DFT results

corundum (Al2O3), Hf substituting for Al next to Zn substituting for Al, charge +1, spin 1/2, about C1 symmetry, nucleus: O with 3 Al at 1.82 to 1.94 Å and 1 Zn at 1.92 Å, 3.09 Å from the atom with the most spin
functional: r2SCAN on HSE06 geometries
remark: HSE06, which gave the structure, may spread the hole too far
¹⁷O quadrupolar coupling constant CQ: 2.59 MHz
N↑ − N↓ in the atom's Voronoi cell: 0.064 electrons

monoclinic HfO2, C substituting for O next to Ca substituting for Hf, charge -1, spin 1/2, on the O site with 3 Hf at a mean 2.08 Å, about C1 symmetry, nucleus: O with 3 Hf at 2.05 to 2.09 Å, 2.76 Å from the atom with the most spin
functional: r2SCAN on HSE06 geometries
remark: the sign means little, as η is near 1
¹⁷O quadrupolar coupling constant CQ: -0.75 MHz

alpha-quartz SiO2 (space group P3221), Zr substituting for Si next to Zr substituting for Si, charge -1, spin 1/2, about C1 symmetry, nucleus: O with 2 Zr at 1.93 to 1.98 Å, 1.98 Å from the atom with the most spin
functional: HSE
remark: a lower, rearranged state exists; the sign means little, as η is near 1
¹⁷O quadrupolar coupling constant CQ: -1.32 MHz
asymmetry parameter of the electric-field-gradient (EFG) tensor: 0.90

ordered Hf0.5Zr0.5O2 (space group Pc), C substituting for O next to Y substituting for Zr, polar orthorhombic phase, Hf and Zr in alternate (001) planes, charge +2, spin 1/2, on the O site with 2 Hf and 2 Zr at a mean 2.19 Å, about C1 symmetry, nucleus: O with 1 C at 1.38 Å, 2 Zr at 2.16 to 2.50 Å and 1 Hf at 2.30 Å, 1.38 Å from the atom with the most spin
functional: r2SCAN on HSE06 geometries
¹⁷O quadrupolar coupling constant CQ: -6.63 MHz
N↑ − N↓ in the atom's Voronoi cell: 0.090 electrons

baddeleyite (ZrO2), Os substituting for Zr, charge +2, spin 1, about C1 symmetry, nucleus: O with 1 Os at 1.88 Å and 2 Zr at 2.24 to 2.29 Å, 1.88 Å from the atom with the most spin
functional: r2SCAN on HSE06 geometries
¹⁷O quadrupolar coupling constant CQ: -5.02 MHz
N↑ − N↓ in the atom's Voronoi cell: 0.147 electrons

β-Ga2O3 (space group C2/m), Fe substituting for Ga next to Ge substituting for Ga, charge 0, spin 2, on the Ga site with 4 O at a mean 1.84 Å and the Ga site with 6 O at a mean 2.00 Å, about C1 symmetry, nucleus: O with 3 Ga at 1.84 to 2.02 Å and 1 Fe at 2.19 Å, 2.19 Å from the atom with the most spin
functional: r2SCAN on HSE06 geometries
remark: the sign means little, as η is near 1
¹⁷O quadrupolar coupling constant CQ: 3.18 MHz

rutile GeO2 (space group P42/mnm), F substituting for O next to N substituting for O, charge +1, spin 1/2, about C2v symmetry, nucleus: O with 3 Ge at 1.81 to 1.91 Å, 2.94 Å from the atom with the most spin, mean of 2 alike
functional: r2SCAN on HSE06 geometries
¹⁷O quadrupolar coupling constant CQ: 7.56 MHz
N↑ − N↓ in the atom's Voronoi cell: -0.003 electrons